DFT results

We ran r²SCAN on a hydrogen interstitial defect in zircon (ZrSiO4) (charge +1, C1 symmetry, atom: the defect's H, with 1 O and 1 Zr as neighbours) and found that its ∠O–H–Zr is 64 degrees, its H···O distance to the nearest acceptor that the O–H bond points toward is 1.88 Å, its R(O···O) to the nearest acceptor faced by the O–H group is 2.86 Å and its θ(O-H...O) to the closest acceptor in front of the O-H bond is 166 degrees.

We ran ωB97X-D3(BJ) on the gas-phase abstraction by CH3 from the iridium dicarbonyl Ir(EtCp)(CO)2, yielding Ir(cyclo[C(CH2CH2)CHCHCHCH])(CO)2 and CH4 and found that its r(C–H) of the reacting bond in the first reactant is 1.10 Å, its Mayer's bond order for the reacting carbon-hydrogen bond in the first-listed reactant is 0.97, its q_Hirshfeld(Ir) in the first reactant is 0.04 e and its C Hirshfeld charge (reaction site, first reactant) is -0.12 e.